formula & space group & functional & gravimetric heat of formation (RPA, exothermic positive) [kJ/g] \\
\hline
hexagonal TaB₂ & - & derived from the RPA on formation and cohesion (on r²SCAN's orbitals) & 0.943 \\
BaLi₄Te₃ & #166 & derived from the RPA on formation and cohesion (on r²SCAN's orbitals) & 2.000 \\
AlRh₄FeSc₂B₂ & #127 & derived from the RPA on formation and cohesion (on r²SCAN's orbitals) & 1.390 \\
In₂BaTe₄ & #66 & derived from the RPA on formation and cohesion (on r²SCAN's orbitals) & 0.726 \\
RbScS2 & R-3m & derived from the RPA on formation and cohesion (on r²SCAN's orbitals) & 3.983 \\
FeCoMg₂LiS₅ & #1 & derived from the RPA on formation and cohesion (on r²SCAN's orbitals) & 3.195 \\